hydroxylated α-quartz SiO2(0001) (9.7 geminal OH/nm²), C atom (in C2H6Al; bonded to 3 H and Al; one of 2 alike) of the adsorbed product of the step O-H* + AlMe3 → O-AlMe2* + CH4, surface coverage 0.70 nm⁻²
functional: r2SCAN on r2SCAN+rVV10 geometries
remark: the product may have lower forms
ground-state QTAIM charge of C: -0.67 e
Bader atomic charge q(C) in the core-hole final state, hole charge counted: -1.35 e
Bader electron gain ΔN of the adsorbate in response to core ionization (overestimates the transferred charge): 0.08
range of initial-state C 1s core-level shifts among like atoms (max − min): 0.07 eV